Calculated properties

formula & symmetry & case & theory & result \\
\hline
RuSiTi & I4mm & - & r2SCAN & resistivity times mean free path, ρλ (in the basal plane) 17.43 10⁻¹⁶ Ω m²; resistivity times mean free path, ρλ (along c) 14.59 10⁻¹⁶ Ω m² \\
B2 AlRu & - & -4.5% [111] uniaxial strain, lateral dimensions fixed & vdW-DF-cx & resistivity times mean free path, ρλ (in the basal plane) 5.474 10⁻¹⁶ Ω m²; resistivity times mean free path, ρλ (along c) 5.410 10⁻¹⁶ Ω m²; energy relative to the unstrained cell 38.95 meV/atom; uniaxial stress, positive in tension -22.44 GPa \\